Simulation summary

The (10-11) surface plane of trigonal Pt3CuAg2 (No. 164) (half a plane of Pt termination above Ag, Pt and Cu) was studied in r2SCAN, where its workfunction equals 5.0 eV. Within r2SCAN, the (001) surface plane of monoclinic Ba2Ir2InSn3 (No. 8) (Sn termination above BaIr and Sn) is found to have a workfunction of 3.7 eV. The (0001) surface plane of trigonal Ti3CrC2As2 (No. 156) (half a plane of As termination above Ti) was studied in r2SCAN, where its workfunction equals 5.7 eV. The (110) surface plane of cubic HoCu4In (No. 216) (half a plane of Cu termination above HoCu2In) was studied in r2SCAN, where its workfunction equals 4.2 eV.